Computed values

Al(EtCp) adsorbed on Al/Ru-terminated RuAl(110); rev-vdW-DF2; ΔE<sub>ZPE</sub> upon adsorption 0.01 eV; net atoms-in-molecules (AIM) charge of the adsorbate 0.93 e; change in work function due to adsorption of one adsorbate per 1.01 nm² -0.84 eV; harmonic ν<sub>max</sub> of the adsorbate 3156 cm^-1